Simulation summary

r²SCAN+D4 run on trigonal Al2 Cl6 S6 Ti3 (P3̄1m) finished: net magnetic moment μ = 0.00 μB per atom
r2SCAN meta-GGA run on triclinic Cs1 H5 Hf1 O5 (P1̄) finished: formation energy per atom = -1.84 eV per atom
phonons alone in PBEsol, at 300 K run on trigonal Li1 S4 Ta2 (P3̄m1) finished: 300 K mean free path of conduction electrons = 4.0 nm
r2SCAN meta-GGA run on trigonal Al8 N9 Zr2 (P3m1) finished: net magnetic moment μ = 0.00 μB per atom
DD-r²SCANH with spin-orbit coupling run on tetragonal Cd2 O4 Si1 (I4̄2m) finished: theoretical energy gap = 5.06 eV
r2SCAN meta-GGA run on monoclinic Ba1 Bi1 O6 Sr1 Ta1 (P2₁) finished: electron effective mass m* = 0.90 mₑ
r2SCAN meta-GGA run on monoclinic Ag1 In1 Pb2 S4 (P2/m) finished: theoretical density = 6.90 g/cm3, energy relative to competing phases = 92 meV per atom, cohesive energy (E_coh) = 3.37 eV per atom, DOS at EF = 0.06 per eV per atom
r2SCAN meta-GGA run on orthorhombic Ca1 Si2 Y1 (Amm2) finished: theoretical energy gap = 0.00 eV
r²SCAN+rVV10, averaged at 300 K run on trigonal Ca1 H6 Sr2 (P3̄m1) finished: mean hole effective mass mh* = 0.36 mₑ
G0W0 from r²SCAN run on trigonal Ca1 Mn2 Sb2 (P3̄m1), start: r²SCAN finished: G₀W₀(r²SCAN) bandgap = 0.94 eV, smallest direct QP gap between same-spin bands from single-shot GW on r2SCAN = 1.85 eV, CBM exchange splitting ΔEex (G₀W₀/r²SCAN) = 0.00 eV, spin splitting ΔE_VBM (G₀W₀/r²SCAN) = 0.00 eV
r²SCAN+rVV10 run on monoclinic Cd2 Cu1 I5 (P2₁/m) finished: formation energy per atom = -0.57 eV per atom
r2SCAN meta-GGA run on trigonal Ca1 Cu2 Na1 Sb2 (P3̄m1) finished: ρ(300 K) = 14.0 uOhm cm